Computed values

Task: estimate the HSE result for monoclinic Ge₄Bi₃SbS₄Te₆ (Cm).
Answer: calculated E_gap 0.8 eV